First-principles data

aqueous cleavage of the Si-Si bond of Si(AsH2)(SiH3)(OH)-SiH3 (a cluster model of silicon with arsenic) by HF, 3 extra explicit H2O, [etchant] = 1 M, associative pathway / PBE0-D3(BJ)/SMD//B3LYP-D4 (remark: this method missed its lab check) / free energy of the pre-reaction complex with respect to the isolated reactants at 25 °C 11.9 kJ mol⁻¹ / Gibbs free energy of the first transition state (Si-F bond formation and 2 H transfers) relative to the separated reactants at 25 °C 58.4 kJ mol⁻¹ / Gibbs free energy of the intermediate (adduct) relative to the separated reactants at 25 °C 47.2 kJ mol⁻¹ / Gibbs energy at 25 °C of the second activated complex (Si–Si bond scission and 2 hydrogen transfers) taking the separated reactants as zero 97.9 kJ mol⁻¹ / Gibbs free energy of the product complex relative to the separated reactants at 25 °C -65.2 kJ mol⁻¹